Simulation summary

Crystal & Symmetry & Functional & Calculated least direct gap by G0W0 with spin-orbit coupling [eV] & Calculated excess of the least direct gap over the band gap by G0W0 with spin-orbit coupling [eV] \\
\hline
YInSe₃ & R3m & G0W0@r2SCAN (with r2SCAN's spin-orbit coupling added) & 1.72 & 0.00 \\
BiAlTeO₆ & P312 & G0W0@r2SCAN (with r2SCAN's spin-orbit coupling added) & 4.02 & 0.04 \\
MgCdO2 & R-3m & G0W0@r2SCAN (with r2SCAN's spin-orbit coupling added) & 3.95 & 0.55 \\
Li2BeSiO4 & Pc & G0W0@r2SCAN & 10.14 & 0.30 \\
K₂HgSnTe₄ & I4̄2m & G0W0@r2SCAN (with r2SCAN's spin-orbit coupling added) & 1.56 & 0.29 \\
cubic perovskite barium zirconium oxide & - & G0W0@r2SCAN (with r2SCAN's spin-orbit coupling added) & 5.40 & 0.28 \\
Ag₂CdGeTe₄ & I4̄ & G0W0@r2SCAN (with r2SCAN's spin-orbit coupling added) & 0.59 & 0.00 \\
ordered Ga₀.₇₅Al₀.₂₅P & I4̄2m & G0W0@r2SCAN (with r2SCAN's spin-orbit coupling added) & 2.46 & 0.02 \\